First-principles data

crystal & system & method & remark & segregation energy from its most stable site in bulk Rh (negative if bound) [eV] \\
\hline
Si diffusion along the Σ3 (111)[1-10] symmetric tilt grain boundary in fcc Rh & - & RPBE & the same calculation in r2SCAN missed its lab check & -0.06 \\
Ti diffusion along the coincidence interface of Rh(111) with Ti-terminated TiN(111) & matched at 16:13 surface cells, rotated by 13.9°, TiN strained by -0.4% and -0.4% & RPBE & the same calculation in r2SCAN missed its lab check; an idealized interface; metastable, as the host can rebuild around the defect & 0.13 \\